DFT results

| compound | space group | functional | result |
|---|---|---|---|
| La3Pd3Cu2 | Cmcm | r²SCAN | La 5d orbital occupancy per atom 2.1; mean energy of the filled lanthanum 5d states measured from the Fermi level -2.32 eV; La 4f orbital occupancy per atom 0.2; mean energy of the filled lanthanum 4f states measured from the Fermi level -2.23 eV; Pd 4d orbital occupancy per atom 9.3; mean energy of the filled palladium 4d states measured from the Fermi level -3.21 eV |
| hexagonal YNiZn | P-62m | r²SCAN | Y 4d orbital occupancy per atom 2.4; mean energy of the filled yttrium 4d states measured from the Fermi level -2.20 eV; Ni 3d orbital occupancy per atom 9.0; mean energy of the filled nickel 3d states measured from the Fermi level -1.80 eV; Zn 3d orbital occupancy per atom 9.9; mean energy of the filled zinc 3d states measured from the Fermi level -7.21 eV |